compound; symmetry; theory; remark; E_f [eV atom⁻¹]
Ni5GeSi; P4/mmm; r²SCAN; -; -0.3
In5AlN4Sb2; P3m1; GGA-PBEsol; -; -0.1
CsKGe2Bi2; P3m1; PET-OMat-S (machine-learned potential); -; -0.2
ZnNa4As2; R-3m; r²SCAN; -; -0.6
CaSrBa2P2O; Cmcm; AM05; -; -1.7
Ga2PdSc2; Amm2; MACE-MPA-0 (machine-learned potential); -; -0.7
Li6Ba4TaNbN8; C2; PET-MAD-S 1.6 (machine-learned potential); -; -1.1
BaSrTl4S4; P2/m; r2SCAN+rVV10; -; -1.3
SnHg5Se5Te; Pmm2; WC; doubtful: it includes the strain energy of another functional's geometry; -0.2
GaInSSe; P63mc; rev-vdW-DF2; -; -0.5
WZn2O4; C2/c; r²SCAN; -; -1.8
WMnSr2O6; P21/c; TM; "not the ground state; doubtful: it includes the strain energy of another functional's geometry"; -2.6